Calculations on molecular O2 trapped interstitially in an amorphous In/Ga/Zn oxide, In:Ga:Zn = 1:2:1 (next to a void, where at charge 0 it settles as molecular O2 in the triplet state, both O atoms lacking bonds to metal cations) with r²SCAN (remark: a learned potential made the glass; not checked against measurements, and a related check on crystals missed; one site in one model) yield a (1-/0) acceptor level below the conduction band of 0.54 eV. With r²SCAN-D4//ωB97X-D3(BJ), we obtain for the dissociative attachment of a free electron to CoH(CO)2 (gas phase, products Co(CO)2⁻ and H) (remark: not checked against measurements; a ground state's spin is unsure) a 0 K thermochemical limit for the reaction of 1.16 eV. With RPBE, we obtain for Ga at the Σ3 (111)[1-10] symmetric tilt grain boundary in fcc Cu (one solute atom per 0.66 nm²) (remark: only its sign in r2SCAN was checked against measurements) an effect of solute on work of separation, per solute atom, Rice-Wang (positive = cohesion-enhancing, negative = embrittling), ground-state solute site on either fracture surface of -0.39 eV. With scalar-relativistic MP2, we obtain for an isolated pair of neutral Cl and Os atoms (lowest electronic state found, head-on collision, by centre-of-mass energy) (remark: not checked against measurements; lacks spin-orbit coupling, which matters here) a turning-point distance for a collision energy of 1 eV of 1.679 Å, a turning-point distance for a collision energy of 3 eV of 1.620 Å, a turning-point distance for a collision energy of 10 eV of 1.484 Å, a turning-point distance for a collision energy of 30 eV of 1.293 Å and a turning-point distance for a collision energy of 100 eV of 1.052 Å.